Simulation summary

We ran HSE06@PBE on bismuth selenochloride in Pnma (applied [010]–[001] shear of +2.25%) and found that its theoretical electronic band gap is 2.31 eV.
When ordered Cd0.25Zn0.75S0.5Te0.5 in Cmm2 (P2-type ordering) is calculated with PBE+D3(BJ), the volume is 25.3 Å3/atom.